Computed values

When a (11-20)-oriented surface of rhombohedral Pb2SSe (No. 166) (4.3 Å thick layer) is calculated with r²SCAN, the surface energy γ is 0.22 J/m2.